First-principles data

a threefold-coordinated Si atom (O_3≡Si•) near the interface of SiO₂ on Si(001) (model 4) (3.3 Å into the amorphous SiO2 from interface 1, total charge 0, reaction: Si• + H2O → Si-OH + H) was studied in HISS + transition-state theory with a kT/h prefactor (remark: one path at one site in one model; the bonds that change differ from those named; a higher saddle may be missing; only one step of a longer route, starting from an intermediate; not checked against measurements), where its log10(k_reverse [s⁻¹]) at 125 °C, incl. ZPE equals 0.7 and its log10(k_reverse [s⁻¹]) at 400 °C, incl. ZPE equals 5.9.